Computed values

crystal & symmetry & theory & result \\
\hline
K2AgAuSe2 & P-6m2 & r²SCAN & shear modulus (Hill average) 16.51 GPa; Young's modulus (Hill average) 42.70 GPa; elastic constant C11 86.38 GPa; elastic constant C12 52.62 GPa; elastic constant C13 13.38 GPa; elastic constant C33 33.63 GPa \\
BaTeH6 & No. 5 & WC & volume 13.4 Å³ per atom \\
ZrCu4Cd & No. 216 & r²SCAN & density of states within about 0.2 eV of the Fermi level 0.203 states/eV per atom; shear modulus (Hill average) 68.39 GPa; Young's modulus (Hill average) 176.8 GPa; elastic constant C11 215.4 GPa; elastic constant C12 105.5 GPa; elastic constant C44 79.18 GPa \\
Pt2ZnPb2 & No. 164 & LDA & bulk modulus 83 GPa \\